crystal	system	theory	remark	Arrhenius activation energy of the reaction from the adsorbed state at 250 °C [eV]	lg(A/s⁻¹) for the forward reaction of the adsorbed reactant, T = 250 °C	lg(k/s⁻¹) for the reaction starting from the adsorbed state, 250 °C	log10 of the backward rate constant (s⁻¹) at 250 °C	log10 of the reaction probability at 250 °C
methyl-functionalized amorphous SiO2 (model of SiOCH) with 2.8 Si-CH3/nm² and 1.4 OH/nm²	reaction [C5H8O2]H* + RuO4 → [C5H8O2]ORuO2(OH)* at a full inhibitor layer of pivalic acid (bound by tBuCOOH + OH* → C5H9O2* + H2O; 0.7 per nm²), 1.45 nm² supercell, gas pressure 10 Pa	transition-state theory on r2SCAN+rVV10	not checked against measurements; one patch of a glass that a learned potential made; the slab may have a lower form; with estimated vibrations	1.13	11.6	0.7	-4.6	-9.9